Calculated properties

According to r2SCAN+rVV10, the band of the symmetric Hf-O stretch of OH bonded to two Hf (mixed with the symmetric Hf-O stretch of O bonded to two Hf; 3 modes per cell) at the reacting site before the step (O)2HfCl2* + H2O → (O)2HfCl(OH)* + HCl (earlier: HfCl4 binds at O-H and loses Cl as HCl, then the grafted group loses Cl as HCl to another O-H) on hydroxylated (-111) surface of monoclinic HfO2 with 2.3 terminal OH/nm² and 2.3 bridging OH/nm² (1.3 nm² supercell) (remark: not checked against measurements; less sure, as it couples to atoms that were held) has an integrated IR absorption intensity per cell, polarised along the surface normal of 33 km/mol. According to rev-vdW-DF2, the band of the symmetric Si-Cl stretch of Cl bonded to Ru and Si (mixed with the Ru-Si stretch of Si bonded to three Cl and Ru; one mode per cell) at the reacting site after the step SiCl4 → SiCl3* + Cl* on Ru(0001) with no preadsorbed species (1.0 nm² supercell) (remark: not checked against measurements; the product may have lower forms) has an integrated IR absorption intensity per cell, polarised along the surface normal of 1.0 km/mol. At the rev-vdW-DF2 level, the band of the torsion of CH3 bonded to Al (one mode per cell) at the reacting site after the step O-SiMe3* + Al2Me6 → O-Al2Me5* + SiMe4 (earlier: SiMe3(NMe2) binds at O-H and loses NMe2 as HNMe2) on (0001)-oriented α-Al2O3 with a hydroxylated surface (15.3 bridging OH sites/nm²) (1.4 nm² supercell) (remark: not checked against measurements; the product may have lower forms; less sure, as it couples to atoms that were held) shows an integrated IR absorption intensity per cell, polarised along the surface normal of 6.6 km/mol. According to rev-vdW-DF2, the band of the symmetric N-H stretch of weakly hydrogen-bonded NH2 bonded to Si (one mode per cell) at the reacting site after the step Ru(chd)(CO)3 → Ru(chd)(CO)2* + CO (chd = 1,3-cyclohexadiene) on (0001) surface of β-Si3N4 bearing 6.0 NH2 and 6.0 NH per square nanometer (1.5 nm² supercell) (remark: not checked against measurements; the product may have lower forms) has an integrated IR absorption intensity per cell, polarised along the surface normal of 5.0 km/mol. According to r2SCAN+rVV10, the band of the skeletal bend at C bonded to three C and Pt (mixed with the skeletal bend at Ir bonded to C and 9 Ir; skeletal bend at CH bonded to two C, Ir and Pt; the highest in wavenumber of 3 such; one mode per cell) at the reacting site after the step Pt(MeCp)Me3 → C9H15Pt* + H* (Pt(MeCp)Me3 dissociates at a C-H bond of the ring's methyl) on Ir(111) with no preadsorbed species (1.0 nm² supercell) (remark: not checked against measurements; the product may have lower forms) has an integrated IR absorption intensity per cell, polarised along the surface normal of 0.2 km/mol. According to DFT-PBEsol, the band of the umbrella of CH3 bonded to C (mixed with the wag of CH2 bonded to C and N; 2 modes per cell) at the reacting site before the step (O)2Hf(NEtMe)2* + H2O → (O)2Hf(NEtMe)(OH)* + HNEtMe (earlier: Hf(NEtMe)4 binds at O-H and loses NEtMe as HNEtMe, then the grafted group loses NEtMe as HNEtMe to another O-H) on amorphous SiO2 surface with 4.1 OH groups per nm² (1.5 nm² supercell) (remark: not checked against measurements; one small patch, and a learned potential made the glass; rough, from few k-points) has an infrared intensity per cell, sum of the two in-plane polarizations of 65 km/mol. According to DFT-PBEsol, the band of the bend of OH bonded to two Zn (the lower in wavenumber of 2 such; one mode per cell) at the reacting site after the step O-H* + O-SiH2(NEt2)* → (O)2SiH2* + HNEt2 (earlier: SiH2(NEt2)2 binds at O-H and loses NEt2 as HNEt2) on amorphous InGaZnO4 with 6.9 OH per nm² (1.2 nm² cell) (remark: not checked against measurements; one small patch, and a learned potential made the glass; the product may have lower forms) has an integrated IR absorption intensity per cell, polarised along the surface normal of 0.0 km/mol. According to DFT-PBEsol, the band of the symmetric Si-Cl stretch of Cl bonded to Si (mixed with the motion of the slab's own bonds; Si-Si stretch of Si bonded to three Cl and Si; the lower in wavenumber of 2 such; one mode per cell) at the reacting site after the step SiCl4(g) → SiCl3* + Cl* (at two bonded surface atoms (bare Si and bare Si)) on otherwise H-covered Si(110) (1.3 nm² cell) (remark: not checked against measurements; the product may have lower forms; less sure, as it couples to atoms that were held) has an integrated IR absorption intensity per cell, polarised along the surface normal of 2.7 km/mol. At the r2SCAN+rVV10 level, the band of the antisymmetric Ru-Al stretch of Al bonded to eight Al and Ru (mixed with the motion of the slab's own bonds; one mode per cell) at the reacting site after the step RuCp2 → Ru(C5H5)* + C5H5* on bare Al(111) (1.1 nm² cell) (remark: not checked against measurements; the product may have lower forms; less sure, as it couples to atoms that were held) shows an integrated IR absorption intensity per cell, polarised along the surface normal of 0.0 km/mol. According to r2SCAN+rVV10, the band of the Si-H stretch of SiH bonded to Ge (mixed with the Ge-H stretch of GeH bonded to three Ge; one mode per cell) at the reacting site after the step SiH3* → SiH* + H2(g) (at two bonded surface atoms (Ge-SiH3 and Ge-H)) on otherwise hydrogen-terminated Ge(110) surface (1.4 nm² supercell) (remark: not checked against measurements; the product may have lower forms) has an integrated IR absorption intensity per cell, polarised along the surface normal of 0.2 km/mol. At the DFT-PBEsol level, the band of the bend of CH bonded to two C and N (mixed with the rock of CH3 bonded to C; C-C stretch of CH3 bonded to C; the lower in wavenumber of 2 such; 2 modes per cell) at the reacting site after the step SiH3(NiPr2) → SiH3* + NiPr2* on Mo(110) with no preadsorbed species (1.1 nm² supercell) (remark: not checked against measurements; the product may have lower forms) shows an integrated IR absorption intensity per cell, polarised along the surface normal of 0.1 km/mol. According to DFT-PBEsol, the band of the symmetric C-H stretch of CH2 bonded to C and Ru (2 modes per cell) at the reacting site after the step Ru(dmbd)(CO)3 → Ru(dmbd)(CO)2* + CO* (dmbd = 2,3-dimethylbutadiene) on bare W(110) (1.1 nm² cell) (remark: not checked against measurements; the product may have lower forms) has an integrated IR absorption intensity per cell, polarised along the surface normal of 4.7 km/mol.